Computed values

We ran LDA on VMoN2 (space group P-6m2) (+2% biaxial strain in (0001), no Poisson relaxation) and found that its density of states within about 0.2 eV of the Fermi level is 0.556 states/eV per atom, its energy relative to the unstrained cell is 18.64 meV/atom and its mean in-plane stress, positive in tension is 15.40 GPa.
We ran LAK on LaBiRu2O6 (space group R32) (P = 7.5 GPa) and found that its density of states within about 0.2 eV of the Fermi level is 0.411 states/eV per atom, its spin polarisation near the Fermi level is -99.83 % and its largest spin moment on one atom is 0.756 μB.
When P (space group Cmce) is calculated with r2SCAN+D3(BJ) (remark: doubtful: it relaxed to a cell whose proportions differ from the given one's by over 8%), the density of states within about 0.2 eV of the Fermi level is 0.012 states/eV per atom.
We ran r²SCAN on NbTeF2 (space group P4/mmm) and found that its density of states within about 0.2 eV of the Fermi level is 0.589 states/eV per atom and its mean Fermi velocity is 4.492 10⁵ m/s.
When CuInO2 (space group P3m1) (+2% [0001] uniaxial strain) is calculated with PBEsol, the density of states within about 0.2 eV of the Fermi level is 0.434 states/eV per atom, the mean Fermi velocity is 1.925 10⁵ m/s, the energy relative to the unstrained cell is 0.989 meV/atom and the uniaxial stress, positive in tension is 1.525 GPa.
When NaAg4Sb2 (space group R-3m) (-1.5% uniaxial strain along [1-100]) is calculated with rev-vdW-DF2, the density of states within about 0.2 eV of the Fermi level is 0.308 states/eV per atom, the energy relative to the unstrained cell is 0.585 meV/atom and the uniaxial stress, positive in tension is -0.638 GPa.
When PtSeTe (space group P-6m2) is calculated with rev-vdW-DF2, the density of states within about 0.2 eV of the Fermi level is 0.541 states/eV per atom.
We ran SCAN on MoReS4 (space group P-6m2) and found that its density of states within about 0.2 eV of the Fermi level is 0.554 states/eV per atom.
We ran PBE on FeNi3 (space group Pm-3m) (lattice parameters set to FePd3 values) and found that its density of states within about 0.2 eV of the Fermi level is 0.964 states/eV per atom, its mean Fermi velocity is 2.608 10⁵ m/s, its spin polarisation near the Fermi level is -62.84 % and its largest spin moment on one atom is 3.178 μB. In experiments on unstrained FeNi3 (phase not stated), the ordered moment is 2.97 μB (for Fe, ordered alloy, order about 0.9 assumed, neutron diffraction).
When FeB-type YNi is calculated with PBEsol, the density of states within about 0.2 eV of the Fermi level is 0.750 states/eV per atom.
We ran PBEsol on ZrVC2 (space group R-3m) and found that its density of states within about 0.2 eV of the Fermi level is 0.454 states/eV per atom and its mean Fermi velocity is 3.952 10⁵ m/s.
When Hf2Ti3N5 (space group R-3m) (+2% isotropic strain within the (0001) plane) is calculated with PBE, the density of states within about 0.2 eV of the Fermi level is 0.397 states/eV per atom, the energy relative to the unstrained cell is 11.62 meV/atom and the mean in-plane stress, positive in tension is 8.801 GPa.